* Si(001)–SiO₂ interface model 2, Si atom (bonded to 3 O at 1.62 to 1.66 Å and 1 Si at 2.53 Å; 1.3 Å from the defect's centre; 2.2 Å into the amorphous SiO2 from the interface) at an O vacancy (charge 0; 2.5 Å into the amorphous SiO2 from the interface) in a stack: HSE06 ΔSCF (remark: atoms' shifts narrowly missed their lab check; one small model of the interface; the frozen core made Si's shifts 12% too large in test molecules; includes this model's interface dipole) Si 2p binding energy shift with respect to the average in the interior of defect-free silicon 3.41 eV
* elemental silicon, complex formed by antimony at a substitutional site and gallium at a substitutional site (Sb_Si–Ga_Si), charge 0, atom: Si with 3 Si at 2.34 to 2.35 Å and 1 Ga at 2.36 Å, 2.4 Å from the defect: HSE06 ΔSCF on r²SCAN geometries (remark: such values missed their lab check; one k-point can split like atoms by about 0.3 eV; the frozen core may make Si's shifts 10 to 20% too large) ΔBE(Si 2p) vs. defect-free bulk -0.40 eV
* SiO₂ on 4H-SiC(0001) and (000-1), Si atom (bonded to 4 O at 1.58 to 1.89 Å; 3.2 Å from the defect's centre; 2.3 Å into the amorphous SiO2 from the interface at the C face (000-1) of 4H-SiC) at an O vacancy (charge +2; 3.8 Å into the amorphous SiO2 from the interface at the C face (000-1) of 4H-SiC) in a stack: PBEsol ΔSCF on HSE06 geometries (remark: atoms' shifts narrowly missed their lab check; one small model of the interface; atoms move off their sites; a final state kept from drawing electrons into an empty level; the frozen core made Si's shifts 12% too large in test molecules; includes this model's interface dipole) shift in the silicon 2p core-electron binding energy from its mean inside the pristine 4H-SiC 3.91 eV, Si 2p initial-state shift with respect to the average binding energy in the interior of the 4H-SiC without the defect 2.87 eV, Si 2p binding energy shift due to final-state effects, relative to the average inside the 4H-SiC with the defect absent 1.04 eV
* Si(001)/SiO₂/HfO₂ structure with aluminum incorporated in the gate dielectric, Si atom (bonded to 3 Si at 2.35 to 2.37 Å; 0.0 Å from the defect's centre; 0.4 Å into the Si from the Si/SiO2 interface at the channel's lower face) at a Si dangling bond (backed by three Si) (charge -1; 0.4 Å into the Si from the Si/SiO2 interface at the channel's lower face) in a stack: HSE06 ΔSCF (remark: atoms' shifts narrowly missed their lab check; one small model of the interface; the frozen core made Si's shifts 12% too large in test molecules) Si 2p binding energy shift with respect to the average in the interior of defect-free silicon -1.53 eV
* monoclinic HfO₂(001) film on an amorphous SiO₂ substrate, Si atom (bonded to 3 O at 1.68 to 1.70 Å and 1 Hf at 2.75 Å; 1.8 Å from the defect's centre; 0.7 Å into the amorphous SiO2 from the interface) at an O vacancy (charge -1; spin moment 1 μB; 0.5 Å into the monoclinic HfO2 from the interface) in a stack: HSE06 ΔSCF (remark: atoms' shifts narrowly missed their lab check; one small model of the interface; the mean of any spin-split line; the frozen core made Si's shifts 12% too large in test molecules) Si 2p binding energy shift with respect to the same atom without the defect -2.49 eV